Q: What does TASK give for a single oxygen vacancy flanked by 2 N that substitute for 2 O, near the interface of amorphous Al2O3 on amorphous In3GaZn2O8 (0.4 Å deep in a-In3GaZn2O8, measured from interface 1) (remark: one site in one model; a metastable level in HSE06; the glass itself may hold the carrier; includes a wider rearrangement of the stack; a broken-symmetry spin state; the same calculation in HSE06 missed its lab check)?
A: The trap energy E_T − E_V for the +2/+1 transition, with respect to the a-In3GaZn2O8 valence band is 0.36 eV.

Task: estimate the TASK result for O_i point defect near the interface of a-HfO2 on a-In3GaZn2O8 (5.8 Å into the amorphous In3GaZn2O8 from interface 2, bonded to 1 O at charge +2, bonded to 1 Ga + 2 In + 1 Zn at charge -2) (remark: one site in one model; the glass itself may hold the carrier; the defect moves or rebonds away from this site; not converged with the cell's size; the same calculation in HSE06 missed its lab check).
Answer: trap energy E_T − E_V for the 0/-2 transition, with respect to the a-In3GaZn2O8 valence band 0.72 eV